Simulation summary

[SevenNet-l3i5 (machine-learned potential)] tetragonal cesium silver chloride (Cs2AgCl) (space group P4/mmm): bulk modulus = 10 GPa
[DFT-HSE06] orthorhombic IrPtAl2 intermetallic (space group Pmmm): calculated band gap = 0.00 eV
[MACE-MPA-0 (machine-learned potential)] orthorhombic ZrCoZn intermetallic (space group Cmcm), -1.6% axial strain in the [001] direction (remark: without LO-TO splitting): top optical phonon = 246 cm⁻¹
[DFT-PBEsol] monoclinic lanthanum copper tin sulfide (LaCuSnS3) (space group P21/m), (001) in-plane biaxial strain of +1% (remark: doubtful): longest distance from Cu to its first shell of neighbours = 2.467 Å
[SevenNet-0 (machine-learned potential)] CaTiB4 (space group P6/mmm): shear modulus (Hill average) = 123.8 GPa, Young's modulus (Hill average) = 318.7 GPa, elastic constant C11 = 451.5 GPa, elastic constant C12 = 177.5 GPa, elastic constant C13 = 151.4 GPa, elastic constant C33 = 393.9 GPa
[MACE-MPA-0 (machine-learned potential)] monoclinic yttrium scandium aluminum nitride (YScAl2N4) (space group C2/m) (remark: without LO-TO splitting): top optical phonon = 653 cm⁻¹
[WC] antiperovskite Sc3InN (space group Pm-3m): density of states within about 0.2 eV of the Fermi level = 0.464 states/eV per atom
[DFT-HSE06] cubic MgScIrRh intermetallic (space group F-43m): bulk modulus = 155 GPa
[HSE12] ScGa2Al2N5 (space group R3m), +1% biaxial strain in the (0001) plane: calculated band gap = 4.13 eV
[PET-MAD-S 1.6+D3(BJ) (machine-learned potential)] rhombohedral LaHBrI (space group R3m): shear modulus (Hill average) = 13.62 GPa, Young's modulus (Hill average) = 33.93 GPa, elastic constant C11 = 71.66 GPa, elastic constant C12 = 17.24 GPa, elastic constant C13 = 6.77 GPa, elastic constant C33 = 24.89 GPa
[DFT-r2SCAN] K2PbSeTe (space group P21/m): mean electron mass = 0.40 electron masses
[r2SCAN+D3(BJ)-ATM] BeZnTe2 (space group Pmn21), +2.4% uniaxial strain along [001], other dimensions held: calculated smallest direct gap = 2.401 eV
[DFT-r2SCAN] tetragonal yttrium scandium germanide (YScGe) (space group P4/nmm): density of states within about 0.2 eV of the Fermi level = 0.723 states/eV per atom, Drude plasma energy (mean over directions) = 2.314 eV, Drude plasma energy (in the basal plane) = 2.310 eV, Drude plasma energy (along c) = 2.322 eV, resistivity times mean free path, ρλ (mean over directions) = 27.61 10⁻¹⁶ Ω m², resistivity times mean free path, ρλ (in the basal plane) = 27.79 10⁻¹⁶ Ω m²
[TPSS] monoclinic RbSbO2 (space group C2/c): calculated band gap = 2.42 eV
[HSE12s] tetragonal Ti4MoAl3 intermetallic (space group P4/mmm): calculated band gap = 0.00 eV
[SevenNet-0 (machine-learned potential)] monoclinic In3AlN2As2 (space group C2) (remark: without LO-TO splitting): top optical phonon = 547 cm⁻¹
[DFT-r2SCAN] trigonal indium gallium aluminum nitride (InGaAlN3) (space group P3m1), -1% axial strain in the [0001] direction: mean transverse strain = 0.216 %
[PET-MAD-S 1.6 (machine-learned potential)] kiddcreekite (Cu6SnWS8): shear modulus (Hill average) = 24.22 GPa, Young's modulus (Hill average) = 64.11 GPa, elastic constant C11 = 81.87 GPa, elastic constant C12 = 49.90 GPa, elastic constant C44 = 32.00 GPa, highest zone-centre vibration of the computed cell = 433.9 cm⁻¹
[N12] tetragonal Sc6Co3NiZn2 intermetallic (space group I4mm): volume = 15.9 Å³ per atom
[PET-MAD-S 1.6 (machine-learned potential)] trigonal In4NAs2Bi (space group P3m1): lowest optical phonon at the zone centre (negative if imaginary) = 24.82 cm⁻¹
[DFT-r2SCAN] monoclinic ScSbO4 (space group C2/m): volume = 13.7 Å³ per atom
[PET-OMAD-S (machine-learned potential)] galena (PbS) (space group Fm-3m), +2% biaxial strain in the (111) plane, other dimensions held: lowest optical phonon at the zone centre (negative if imaginary) = 22.71 cm⁻¹
[DFT-PBEsol] orthorhombic cesium rubidium lithium iodide (CsRbLi2I4) (space group Imm2): mean electron mass = 0.33 electron masses
[DFT (LDA)] tetragonal SiGe4C (space group I-4m2), at 3 gigapascals (remark: without LO-TO splitting): top optical phonon = 570 cm⁻¹
[WC] orthorhombic Zr2ZnIn intermetallic (space group Pmmm): density of states within about 0.2 eV of the Fermi level = 0.758 states/eV per atom, mean Fermi velocity = 3.488 10⁵ m/s
[DFT-r2SCAN] tetragonal RhPtAl2 intermetallic (space group I4/mmm): resistivity times mean free path, ρλ (in the basal plane) = 17.99 10⁻¹⁶ Ω m², resistivity times mean free path, ρλ (along c) = 6.433 10⁻¹⁶ Ω m²
[rMS-RPBEl] cubic CaMgAgY intermetallic (space group F-43m), +3.6% axial strain in the [110] direction: density of states within about 0.2 eV of the Fermi level = 0.799 states/eV per atom, mean Fermi velocity = 4.274 10⁵ m/s, energy relative to the unstrained cell = 6.038 meV/atom, uniaxial stress, positive in tension = 1.982 GPa
[PET-OMat-S (machine-learned potential)] monoclinic cobalt iridium germanide (CoIr3Ge4) (space group Pm): energy of formation = -0.29 eV per atom
[DFT-HSE06] CsHF (space group C2/m), +1.5% uniaxial strain along [100], other dimensions held: calculated smallest direct gap = 7.358 eV
[DFT (LDA)] tetragonal cadmium mercury sulfide (CdHg2S3) (space group I-4m2): volume = 24.4 Å³ per atom
[r2SCAN+SOC] La4Pd3O8 (space group I4/mmm), -0.8% biaxial strain in the (001) plane: density of states within about 0.4 eV of the Fermi level = 0.148 states/eV per atom
[SevenNet-l3i5 (machine-learned potential)] tetragonal lithium silver hydride (LiAg4H5) (space group I4/m), in the unit cell of LiAg4F5 (remark: doubtful; without LO-TO splitting): top optical phonon = 1114 cm⁻¹